Computed values

Calculations on a neutral Tl interstitial in KScTl2I6 (R3) (30-atom cell) with LC-ωPBE (remark: doubtful) yield a theoretical widest gap near the Fermi level of 5.505 eV.
With r2SCAN meta-GGA, we obtain for neutral zinc on the copper site (site 1 of 3) in Sc₃Cu₂Zn (P3̄m1) (relative to the pure elements, supercell of 36 atoms) a defect formation energy of -0.2 eV.
Calculations on a slab model of the (0001) surface of Nb₄W₃ (slab thickness ca. 13 Å, Miller indices {111} in the underlying cubic lattice, V substitution at the outermost W positions) with HSE06 hybrid DFT yield a theoretical band gap of 0.0 eV.
Calculations on Ti₃MoRh(001) surface (Cmcm) (t_film = 8.8 Å) with r2SCAN meta-GGA yield a work function of 4.5 eV.
Calculations on La2Co3PtAs4 (P-4m2) with r2SCAN meta-GGA yield a density of states within about 0.4 eV of the Fermi level of 0.480 states/eV per atom, a spin polarisation near the Fermi level of -9.35 % and a largest spin moment on one atom of 1.580 μB.
Calculations on a neutral interstitial hydrogen atom in HgZn₄S₅ (I4̄) (30 atoms per supercell) with HSE06 hybrid DFT yield a theoretical widest gap near the Fermi level of 1.813 eV, a theoretical gap between filled and empty levels of 0.353 eV, a net spin moment of the cell of 1 μB and a largest spin moment on one atom of 0.092 μB.
Calculations on Li₂Ba₂PSb(112̄0) surface (P6̄m2) (t_film = 9.4 Å) with DFT (PBEsol) yield an electron affinity of 2.3 eV.
Calculations on Ba₂NiP(112̄0) surface (R3m) (t_film = 6.1 Å) with mBEEF yield a theoretical band gap of 0.0 eV.